When Tc substituting for Ge (Tc(Ge)) in tetragonal GeO2 (charge 0, spin 3/2, about D2h symmetry, nucleus: Ge with 6 O at 1.86 to 1.91 Å, 3.46 Å from the atom with the most spin, mean of 4 alike) is calculated with r2SCAN on HSE06 geometries (remark: the isotropic part lacks core polarization), the isotropic ⁷³Ge hyperfine constant is -2.08 MHz and the ⁷³Ge dipolar hyperfine constant T (A∥ = a_iso + 2T) is -0.14 MHz.

When Ga on Ge's site next to a vacancy of Ge in diamond-cubic Ge [Fd-3m] (at the measured lattice, charge -2, spin 1/2, about Cs symmetry, nucleus: Ge with 4 Ge at 2.45 to 2.48 Å, 4.29 Å from the atom with the most spin, mean of 2 alike) is calculated with DD-PBE0 on HSE06 geometries (remark: probably depends on the cell's size; sensitive to the k-mesh; the isotropic part lacks core polarization), the isotropic ⁷³Ge hyperfine constant is -3.77 MHz and the ⁷³Ge dipolar hyperfine constant T (A∥ = a_iso + 2T) is -1.17 MHz.